compound  space group  case  functional  energy difference ΔE with respect to the Imm2 arrangement having 29% dissimilar-atom pairs [meV/atom]
Hg5S2Se2Te  I-4m2, tetragonal  Imm2 ordering, 57% unlike pairs  GGA-PBEsol  -1.222